{"compound": "α-cristobalite SiO2(101) with 4.9 single silanols per nm²", "system": "reaction O-Sn(NMe2)3* + O3 → O-Sn(NMe2)2(NMeCH2-OOOH)* (oxidant's insertion; following O-H* + Sn(NMe2)4 → O-Sn(NMe2)3* + HNMe2; the grafted Sn is bonded to one O of the surface), 1.63 nm² cell", "method": "transition-state theory on HSE06-D3(BJ)//r²SCAN+rVV10", "remark": "not checked against measurements; a higher saddle may lie on the way; a lower path may exist; an electron probably moves on adsorption; one determinant describes ozone poorly; the surface has already gained unpaired spins", "log10 of the rate constant in s⁻¹ from the adsorbed state at 100 °C": 7.5, "log10 of the rate constant in s⁻¹ from the adsorbed state at 200 °C": 8.7, "log10 of the rate constant in s⁻¹ from the adsorbed state at 300 °C": 9.5, "log10 of the rate constant in s⁻¹ from the adsorbed state at 400 °C": 10.0}
{"compound": "otherwise H-terminated Si(001)-(2×1) with nonrebonded SB steps", "system": "reaction SiHCl3(g) → SiHCl2* + Cl* (dissociative adsorption) at two neighbouring atoms of a step's edge (bare Si and bare Si), 4.73 nm² surface cell", "method": "transition-state theory on rev-vdW-DF2//r²SCAN+rVV10", "remark": "r2SCAN+rVV10 missed its lab check on barriers; a higher saddle may lie on the way; a spin crossing wasn't calculated", "log10 of the rate constant in s⁻¹ from the adsorbed state at 800 °C": 10.1, "log10 of the rate constant in s⁻¹ from the adsorbed state at 1000 °C": 10.4}
{"compound": "hydroxylated monoclinic ZrO2(-111), with 4.5 bridging OH per nm²", "system": "reaction O-H* + Ti(NMe2)4 → O-Ti(NMe2)3* + HNMe2 (first ligand exchange), 1.33 nm² cell", "method": "transition-state theory on HSE06-D3(BJ)//r²SCAN+rVV10", "remark": "r2SCAN+rVV10 missed its lab check on barriers", "log10 of the rate constant in s⁻¹ from the adsorbed state at 100 °C": 10.9, "log10 of the rate constant in s⁻¹ from the adsorbed state at 200 °C": 11.3, "log10 of the rate constant in s⁻¹ from the adsorbed state at 300 °C": 11.6, "log10 of the rate constant in s⁻¹ from the adsorbed state at 400 °C": 11.7}
{"compound": "Si(001) 2×1 surface without co-adsorbates", "system": "reaction I* + H* → HI(g) (recombinative desorption) at the two atoms of one dimer (Ge-I and Ge-H), 2.36 nm² surface cell", "method": "transition-state theory on r²SCAN+rVV10", "remark": "this method missed its lab check on barriers; the products lie above the transition state", "log k (base 10, s⁻¹), 400 °C": 0.6, "log k (base 10, s⁻¹), 600 °C": 3.6, "log k (base 10, s⁻¹), 800 °C": 5.5, "log k (base 10, s⁻¹), 1000 °C": 6.7}